Simulation summary

| formula | system | functional | remark | result |
|---|---|---|---|---|
| Al(CH3)Cl(a) → AlCl(a) + CH3(a), RhAl(110), Al/Rh termination | - | rev-vdW-DF2 | - | Al-C bond length in the transition state (breaking bond) 2.56 Å; ν‡ (magnitude of the imaginary frequency, fixed slab) 57 cm^-1; transition-state net Bader charge of the adsorbate 0.75 e; ZPVE correction to the forward barrier height 0.00 eV |
| splitting of chemisorbed or physisorbed AlH(CH3)2 into AlH(CH3)* + CH3* on aluminum-terminated θ-CuAl2(001) | - | rev-vdW-DF2 | - | Al-C bond length in the transition state (breaking bond) 2.66 Å; ν‡ (magnitude of the imaginary frequency, fixed slab) 84 cm^-1; transition-state net Bader charge of the adsorbate -0.53 e; ZPVE correction to the forward barrier height 0.00 eV |
| the reaction Al(CH3CH(CH2)CH3)(acac)* → Al(acac)* + CH3CH(CH2)CH3* on Al/Ni-terminated NiAl(110) | acac: acetylacetonate | rev-vdW-DF2 | - | Al-C bond length in the transition state (breaking bond) 2.88 Å; ν‡ (magnitude of the imaginary frequency, fixed slab) 54 cm^-1; transition-state net Bader charge of the adsorbate 0.37 e; ZPVE correction to the forward barrier height 0.00 eV |
| reaction Al(CH3CH(CH2)CH3)2(CH3O)* → Al(CH3CH(CH2)CH3)(CH3O)* + CH3CH(CH2)CH3* on Al-terminated Al3Ta(110) | - | rev-vdW-DF2 | the path may not begin at the reactant's pose | Al-C bond length in the transition state (breaking bond) 2.45 Å; ν‡ (magnitude of the imaginary frequency, fixed slab) 33 cm^-1; transition-state net Bader charge of the adsorbate -0.88 e; ZPVE correction to the forward barrier height 0.02 eV |
| reaction Al(CH3CH(CH2)CH3)(CH3CH(CH3)O)* → Al(CH3CH(CH3)O)* + CH3CH(CH2)CH3* on Al-terminated Al3Ti(110) | - | rev-vdW-DF2 | - | Al-C bond length in the transition state (breaking bond) 2.96 Å; ν‡ (magnitude of the imaginary frequency, fixed slab) 39 cm^-1; transition-state net Bader charge of the adsorbate -1.17 e; ZPVE correction to the forward barrier height -0.05 eV |
| reaction Al(C2H5)2(acac)* → Al(C2H5)(acac)* + C2H5* on Al/Ir-terminated IrAl(110) | acac: acetylacetonate | rev-vdW-DF2 | - | Al-C bond length in the transition state (breaking bond) 2.95 Å; ν‡ (magnitude of the imaginary frequency, fixed slab) 103 cm^-1; transition-state net Bader charge of the adsorbate -0.77 e; ZPVE correction to the forward barrier height -0.08 eV |
| reaction AlCpCl* → AlCl* + (Cp)* on Al/Sc-terminated Al3Sc(111) | - | rev-vdW-DF2 | - | Al-C bond length in the transition state (breaking bond) 2.22 Å; ν‡ (magnitude of the imaginary frequency, fixed slab) 62 cm^-1; ZPVE correction to the forward barrier height -0.01 eV |
| surface reaction AlH(CH3)I(a) → AlHI(a) + CH3(a) over Al-terminated TiAl(110) (γ phase) | - | rev-vdW-DF2 | - | Al-C bond length in the transition state (breaking bond) 2.77 Å; ν‡ (magnitude of the imaginary frequency, fixed slab) 65 cm^-1; transition-state net Bader charge of the adsorbate -1.46 e; ZPVE correction to the forward barrier height -0.02 eV |
| the reaction Al(CH3CH(CH2)CH3)F* → AlF* + CH3CH(CH2)CH3* on Al-terminated RuAl(100) | - | rev-vdW-DF2 | - | Al-C bond length in the transition state (breaking bond) 2.61 Å; ν‡ (magnitude of the imaginary frequency, fixed slab) 73 cm^-1; transition-state net Bader charge of the adsorbate -1.26 e; ZPVE correction to the forward barrier height -0.06 eV |